DFT results

lime (CaO), temperature: 300, bands: hse06, carriers: holes, doping: 19; r²SCAN's bands fitted to HSE06's (with spin-orbit coupling); HSE06 band gap of the underlying bands, including spin–orbit coupling 5.30 eV
CuBe2BS4 [I-42m], temperature: 300, bands: hse06, carriers: holes, doping: 19; r²SCAN's bands fitted to HSE06's (with spin-orbit coupling); HSE06 band gap of the underlying bands, including spin–orbit coupling 3.35 eV
ZnBe4S5 [P21, No. 4]; r²SCAN's bands fitted to HSE06's (with spin-orbit coupling); HSE06 band gap of the underlying bands, including spin–orbit coupling 4.76 eV
LuAgCd3Se5 [P3m1], temperature: 300, bands: hse06, carriers: electrons, doping: 19; r²SCAN's bands fitted to HSE06's (with spin-orbit coupling); HSE06 band gap of the underlying bands, including spin–orbit coupling 1.44 eV
Na3Sc7S12 [C2/m, No. 12], temperature: 300, bands: hse06, carriers: holes, doping: 19; r²SCAN's bands fitted to HSE06's (with spin-orbit coupling); HSE06 band gap of the underlying bands, including spin–orbit coupling 2.29 eV
LiRhSeS [P-3m1, No. 164], temperature: 300, bands: hse06, carriers: holes, doping: 19; r²SCAN's bands fitted to HSE06's (with spin-orbit coupling); HSE06 band gap of the underlying bands, including spin–orbit coupling 1.56 eV
Lu4C3 [I-43d, No. 220], temperature: 600, bands: hse06, carriers: electrons, doping: 19; r²SCAN's bands fitted to HSE06's (with spin-orbit coupling); HSE06 band gap of the underlying bands, including spin–orbit coupling 1.26 eV
zinc blende ZnS, temperature: 300, bands: hse06, carriers: holes, doping: 19; r²SCAN's bands fitted to HSE06's (with spin-orbit coupling); HSE06 band gap of the underlying bands, including spin–orbit coupling 3.35 eV
PdGeS3 [C2/m, No. 12], temperature: 300, bands: hse06, carriers: holes, doping: 19; r²SCAN's bands fitted to HSE06's (with spin-orbit coupling); HSE06 band gap of the underlying bands, including spin–orbit coupling 2.67 eV
In3SbTe3 [R3m, No. 160], temperature: 300, bands: hse06, carriers: holes, doping: 19; r²SCAN's bands fitted to HSE06's (with spin-orbit coupling); HSE06 band gap of the underlying bands, including spin–orbit coupling 0.93 eV
SnGeTe2 [R3m, No. 160], temperature: 600, bands: hse06, carriers: holes, doping: 19; r²SCAN's bands fitted to HSE06's (with spin-orbit coupling); HSE06 band gap of the underlying bands, including spin–orbit coupling 0.40 eV
Th3As4 [I-43d], temperature: 600, bands: hse06, carriers: holes, doping: 19; r²SCAN's bands fitted to HSE06's (with spin-orbit coupling); HSE06 band gap of the underlying bands, including spin–orbit coupling 0.44 eV